DFT results

## gas-phase dissociative electron attachment e⁻ + HiPr-fmd → (CH3)2CHNCHNH + iPr⁻, parent molecule: N,N'-diisopropylformamidine
r2SCAN-D4//ωB97X-D3(BJ) results
remark: not checked against measurements
thermochemical threshold E_th(0 K): 3.47 eV

## gas-phase ion-pair formation e⁻ + HNsBu2 → NsBu2⁺ (rearranged) + H⁻ + e⁻, parent molecule: di-sec-butylamine
B2GP-PLYP-D3(BJ)//ωB97X-D3(BJ) results
remark: not checked against measurements
thermochemical threshold E_th(0 K): 7.81 eV

## gas-phase dissociative electron attachment e⁻ + Ir(acac)(chd) → Ir(chd)⁻ + acac, acac: acetylacetonato, chd: 1,3-cyclohexadiene
PBE0-D3(BJ)//ωB97X-D3(BJ) results
remark: not checked against measurements
thermochemical threshold E_th(0 K): 4.46 eV

## gas-phase dissociative electron attachment e⁻ + GaMe2(NiPr2) → GaMe(NiPr2) + CH3⁻
ωB97M-V//ωB97X-D3(BJ) results
remark: not checked against measurements
thermochemical threshold E_th(0 K): 3.25 eV